the gas-phase reaction GaMe3(AsH3) → GaMe3 + AsH3 by ωB97M-V//PBE0-D3(BJ) (remark: this method missed its lab check) -> ΔH_diss(298 K) of the bond 20.2 kJ/mol, ΔG_rxn at 298 K and 1 bar -20 kJ/mol, ΔG_rxn at 500 K and 1 bar -48 kJ/mol, ΔG_rxn at 700 K and 1 bar -76 kJ/mol
solid Si4O4Cl8 (SMILES Cl[Si]1(Cl)O[Si](Cl)(Cl)O[Si](Cl)(Cl)O[Si](Cl)(Cl)O1), molecular crystal, space group P-1, 1 formula unit per primitive cell by r²SCAN-D4//rev-vdW-DF2 (remark: the same calculation in rev-vdW-DF2 missed its lab check on differences between like compounds; melting and decomposition are ignored; a very soft mode may overstate the entropy and pressure) -> vapour pressure at 25 °C expressed as log₁₀(p/Pa) 0.4, vapour pressure at 75 °C expressed as log₁₀(p/Pa) 3.0, vapour pressure at 125 °C expressed as log₁₀(p/Pa) 4.8, solid–vapour equilibrium temperature at 1 Torr 330 K
polar o-Hf0.5Zr0.5O2 with 6.25% of the cations replaced by Ge, (111) film at +1% biaxial strain, one quasi-random Hf15Zr15Ge2O64 cell, uniform polarization reversal through the tetragonal structure by LDA (remark: not checked against measurements; the tetragonal structure is distorted) -> transition-state energy for polarization switching, relative to the initial polar state 32.7 meV per formula unit, energy of the switched state referenced to the as-built state, dopants staying on the same sites 13.8 meV per formula unit, Ps = ΔP/2 along the c axis 46.6 μC/cm2
beta-silicon nitride (P63/m), silicon–vacancy defect pair (Si_N–V_N), on the N site with 3 Si neighbours at a mean 1.74 Å and the N site with 3 Si neighbours at a mean 1.74 Å, net spin 0 μB at charge 0 and 1 μB at charge -1, in a metastable form at charge 0 by DD-r²SCAN (remark: one charge is never the lowest (negative U)) -> E(0/−1) - E_VBM 3.40 eV, E_CBM - E(0/−1) 3.55 eV
H interstitial near the amorphous Al2O3/amorphous InGa3Zn2O8 interface, 0.6 Å into the amorphous InGa3Zn2O8 from interface 1, bonded to 1 O at charge +1, bonded to 1 Zn at charge -1 by HISS (remark: one site in one model; the same calculation in HSE06 missed its lab check) -> spacing of the (q/q−1) and (q+1/q) charge transition levels, U_eff = ε(q/q−1) − ε(q+1/q), at q = 0 -3.96 eV
cyclo[C(CH3)CH2CH2CH2CH] adsorbed on Si-terminated PtSi(011) (axes b < a < c) by rev-vdW-DF2 -> closest C(ads)–Si(surf) contact 1.94 Å, longest intra-adsorbate C-C bond length 1.59 Å
monoclinic (P21/c) Hf0.5Zr0.5O2 with Ba on 6.25% of the cation sites and compensating vacancies on 3.12% of the O sites, clamped to the polar phase's (001) plane at -2% biaxial strain, in its own lowest orientation, one quasi-random Hf15Zr15Ba2O62 cell by PBEsol (remark: not checked against measurements) -> min(apc, bpc, cpc) 4.932 Å, second-longest pseudocubic lattice parameter 5.180 Å, largest pseudocubic lattice parameter 5.372 Å
the aqueous oxidation of the Si-Ge bond of Si(OSiH3)3-GeH3 (a cluster model of SiGe under its native oxide) by H2O2, 3 further explicit waters, etchant at 1 mol/L, multistep oxidation by ωB97M-V/SMD//B3LYP-D4 (remark: this method missed its lab check) -> complexation free energy at 25 °C (reactant complex minus separated reactants) 34.3 kJ/mol, Gibbs free energy of the intermediate (adduct) relative to the separated reactants at 25 °C 100.9 kJ/mol, Gibbs energy of the second transition state relative to the separated reactants (Ge-O forms, Si-Ge breaks, O-O breaks and 2 H transfers, 25 °C) 107.4 kJ/mol, G(product complex) − G(separated reactants) at 25 °C -444.2 kJ/mol
adlayer of chd on Ru/Si-terminated CsCl-type RuSi(110), 1.7 nm² cell, chd: 1,3-cyclohexadiene by rev-vdW-DF2 (remark: at best metastable in rev-vdW-DF2; a forced packing, past saturation) -> work function at an adsorbate density of 4.1 nm⁻² 3.21 eV, mean Bader charge per adsorbate at 4.1 per nm² -0.17 e
an isolated pair of neutral He and F atoms, lowest electronic state found, head-on collision, by centre-of-mass energy by scalar-relativistic CCSD(T) (remark: not checked against measurements) -> apsis of the collision at 1000 eV 0.1308 Å, apsis of the collision at 3000 eV 0.0605 Å
the aqueous cleavage of the Sn-O bond of Sn(CH3)(OH)2-OSn(OH)2CH3 (a cluster model of a tin-oxo resist) by water (helped by NH3), 3 further explicit waters, etchant at 1 mol/L, hydrolysis by r²SCAN-D4/SMD//B3LYP-D4 (remark: this method missed its lab check; the change with temperature is unreliable; rough, as its top isn't a saddle; the metal has fewer neighbors than in many solids, so may react far more easily than its film; the metal may hold too few waters; ωB97M-V's barriers on metals are below measured ones; forms with a further bridge, which can be much lower, were left out) -> base-10 logarithm of the per-bond Eyring rate in s⁻¹ at 80 °C and an etchant concentration of 1 mol L⁻¹ 9.0
gaseous Rh(PF3)2⁺, singlet, cation of: bis(trifluorophosphine)rhodium by B2GP-PLYP-D3(BJ)//ωB97X-D3(BJ) -> singlet-to-triplet electronic energy change 0.75 eV
polar orthorhombic (Pca21) Hf0.5Zr0.5O2 with Ga on 6.25% of the cation sites and compensating vacancies on 1.56% of the O sites, (001) film at +2% biaxial strain, one quasi-random Hf15Zr15Ga2O63 cell by r²SCAN+rVV10 -> V per cation 34.31 Å3, average anion off-centring along the polar direction, relative to the fluorite sites 0.223 Å, mean biaxial stress (tension positive) 7.5 GPa
low-density a-InGaZnO4 (ρ = 5.53 g/cm³), In atom (with a share of the trapped electrons; neighbours O at 2.07 and 2.21 Å; nearest metal Ga at 2.78 Å; 3.59 Å from the defect) at interstitial H (charge -1; as a hydroxyl; nearest metals In at 2.6 Å, Ga at 2.6 Å, Ga at 3.1 Å, In at 3.3 Å and Ga at 3.4 Å) by LAK on r²SCAN geometries (remark: such values missed their lab check, which had only other elements; a learned potential made the glass; metals trap two of the electrons, and in HSE06 such forms are almost never as stable as charge +1) -> ¹¹⁵In quadrupolar coupling constant C_Q -575 MHz, η (EFG) 0.82
gaseous [Mo(OiPr)4]2 by PBE0-D3(BJ) (remark: a ground state's spin is unsure) -> molecular dipole moment 0.15 D, energy of the highest occupied molecular orbital -5.01 eV, calculated E_LUMO − E_HOMO 3.86 eV, ZPE 2069.1 kJ/mol, S°(298 K) 1130 J/(mol K), harmonic wavenumber of the strongest infrared band 3131 1/cm
freestanding (100)-oriented film of θ-phase Al2O3 (C2/m, 4 cation layers thick), indexed on a 11.8 × 2.9 × 5.6 Å cell, bare by HSE06 on r²SCAN+rVV10 geometries (remark: this method missed its lab check; the k-mesh can miss a band edge) -> ionization energy (IE) from the bulk VBM to the mean vacuum level of the two faces 7.83 eV
methylated amorphous SiO2 (a model of SiOCH), with 2.8 Si-CH3 and 1.4 OH per nm², reaction Mo(C6H6)2 → Mo(C6H6)* + C6H6, 1.45 nm² cell by r²SCAN+rVV10 (remark: this method missed its lab check on barriers; a lower path may exist; from a constrained structure, not a true saddle; one patch of a glass that a learned potential made; the slab may have a lower form) -> activation energy from the adsorbed state 1.48 eV
one Pt atom on free-standing graphene with a divacancy whose 4 rim atoms are alternately substituted by N and O by HSE06+rVV10 on r²SCAN+rVV10 geometries (remark: not checked against measurements; leaving the opening costs more) -> Eb for penetration through the sheet, from the most stable site 1.48 eV
isolated Na⁰–Cd⁰ atom pair, lowest electronic state found, head-on collision, by centre-of-mass energy by scalar-relativistic LDA (remark: not checked against measurements) -> apsis of the collision at 1 eV 2.168 Å, apsis of the collision at 3 eV 1.882 Å, apsis of the collision at 10 eV 1.542 Å, apsis of the collision at 30 eV 1.260 Å, apsis of the collision at 100 eV 0.986 Å, apsis of the collision at 300 eV 0.733 Å
the reaction Al(N(CH3)2)I2* → Al(N(CH3)2)I* + I* on Al-terminated γ-TiAl(110) by rev-vdW-DF2 (remark: this method puts whole depositions too far uphill) -> ΔrE for separately adsorbed species -0.01 eV
amorphous phase of In-Ga-Zn-O with 2:1:3 cation stoichiometry, O atom (neighbours Ga at 1.84 Å (which has 4 O), Zn at 1.95 Å (4 O), In at 2.19 Å (6 O); 3.5 Å from the defect) at an O vacancy holding one H (charge -1; as H on metal; the missing O was bonded to 1 In, 1 Ga and 2 Zn; nearest metals In at 1.9 Å, Ga at 1.9 Å, Zn at 2.4 Å, Zn at 2.4 Å and Zn at 3.4 Å) by HSE06 on r²SCAN geometries (remark: such values missed their lab check; a learned potential made the glass; it may ionize in a larger cell; metals trap two of the electrons, and in HSE06 such forms are almost never as stable as charge +1) -> ¹⁷O quadrupolar coupling constant C_Q 4.27 MHz, η (EFG) 0.64
amorphous In-Ga oxide (In:Ga = 3:1), In atom (neighbours O at 2.06, 2.08, 2.08 and 2.17 Å; nearest metal Ga at 3.15 Å; 2.14 Å from the defect) with the most spin in its sphere at an O vacancy (charge +1; the missing O was bonded to 3 In; nearest metals In at 2.1 Å, In at 2.3 Å, In at 2.4 Å, In at 2.8 Å and Ga at 3.7 Å) by LAK on r²SCAN geometries (remark: not checked against measurements; a learned potential made the glass; it may ionize in a larger cell; the isotropic part lacks core polarization; this form is never the stable one in HSE06) -> isotropic ¹¹⁵In HFCC 1227 MHz, ¹¹⁵In HFCC (smallest-magnitude principal component) 1182 MHz, principal hyperfine parameter Aii of ¹¹⁵In (second largest in magnitude) 1183 MHz, principal hyperfine parameter Aii of ¹¹⁵In (largest in magnitude) 1317 MHz
diamond cubic Si (Fd-3m), Ag on Si's site, charge -1, spin 1, about C3v symmetry, nucleus: Ag with 4 Si at 2.41 to 2.46 Å, part of the defect and with the most spin by HSE06 (remark: the ground state is unsure) -> spin density integrated over the atom's Voronoi cell 0.318 electrons, s-orbital spin population in the atom's PAW sphere -0.004 electrons, Np↑ − Np↓ in the atom's PAW sphere 0.054 electrons, d-orbital spin population in the atom's PAW sphere 0.068 electrons
I in place of one Ti atom 3.8 Å below the Si/Ti-terminated Ti5Si3(0001) surface by rev-vdW-DF2 (remark: this method missed its lab check on pure metals) -> I-for-Ti substitutional energy with μ(I) = E(HI, gas) − ½E(H2, gas) and μ(Ti) = E(solid Ti) per atom 5.23 eV
first saddle point along the Si–O bond-breaking path for SiF3-OSiH3 (SiO2 cluster model) + HF + H3O⁺ in water, 3 further explicit waters, etchant at 1 mol/L, its parts already together, associative path; at this point: Si-F forms and H transfer by B3LYP-D4/C-PCM -> silicon–oxygen separation along the bond to the leaving group 1.596 Å, magnitude of the imaginary wavenumber 153 1/cm, length of the partially formed Si-F bond 2.270 Å, angle of the bond being formed to the leaving-group bond 82 deg
the reaction SiH2F2* → SiH2F* + F* on Ni/Si-terminated NiSi(111) by rev-vdW-DF2 (remark: this method missed its lab check) -> activation energy (Ea) relative to the adsorbed reactant state 0.61 eV, transition-state energy relative to the gas-phase reactant 0.35 eV
the reaction CHNH2* → CHNH* + H* on Si-terminated tetragonal MoSi2(112) by harmonic transition-state theory on RPBE//rev-vdW-DF2 (remark: the surface itself rearranges) -> log10 of the forward rate constant in s⁻¹ at 200 °C 1.6, log10 of the forward rate constant in s⁻¹ at 300 °C 3.5, log10 of the forward rate constant in s⁻¹ at 400 °C 4.8
Si-Si bond cleavage in Si(OH)3-SiH3 (a cluster model of silicon) by HF in aqueous solution, no further explicit waters, etchant at 1 mol/L, an alternative to the lowest path found, dissociative path by DLPNO-CCSD(T)/CBS//B3LYP-D4 plus ωB97M-V/SMD solvation (remark: this method missed its lab check) -> Gibbs free energy of activation ΔG‡ at 25 °C for the greatest climb from the reactants or any previously reached minimum 189.7 kJ/mol
amorphous Ta2O5 with 4.7×10¹⁴ OH/cm², reaction RuCp2 → Ru(C5H5)* + C5H5* (RuCp2 = bis(cyclopentadienyl)ruthenium), 1.27 nm² cell, gas at 10 Pa by transition-state theory on optB88-vdW//r²SCAN+rVV10 (remark: r2SCAN+rVV10 missed its lab check on sticking probabilities; one patch of a glass that a learned potential made; the product can fall back, so it assumes a further step that takes 1 s; the saddle may be that of another motion; the slab has a lower form; with estimated vibrations) -> log10 of the net rate per site in s⁻¹ at 150 °C, for this reaction in the absence of competing ones -24.3, log10 of the net rate per site in s⁻¹ at 250 °C, for this reaction in the absence of competing ones -21.8, log10 of the net rate per site in s⁻¹ at 350 °C, for this reaction in the absence of competing ones -20.5, log10 of the net rate per site in s⁻¹ at 450 °C, for this reaction in the absence of competing ones -19.5
polar orthorhombic (Pca21) Hf0.5Zr0.5O2 with uncompensated vacancies on 1.56% of the O sites, (001) film at -2% biaxial strain, one quasi-random Hf16Zr16O63 cell, single domain, axis 1 the long one and 3 along the polarization as counted from fluorite by r2SCAN (remark: not checked against measurements) -> effective d33 of a film clamped by its substrate, along the film normal -2.18 pm/V
beta-Ga2O3 (C2/m), Cu on Ga's site, on the Ga site with 6 O neighbours at a mean 2.00 Å, net spin 2 μB at charge 0 and 1 μB at charge -1 by DD-r²SCAN (remark: the host also self-traps holes; such values missed their lab check) -> luminescence band width at 0 K for capture of a hole by the defect with charge -1 0.54 eV
carbon (C) (Fd-3m), arsenic interstitial, charge +1, 2 unpaired electrons by HSE06 (remark: from a small supercell, whose images affect the defect strongly) -> distance between As and its 5th closest C neighbour 1.98 Å, k_stretch(As–C) for the 5th nearest C 7.1 eV/Å²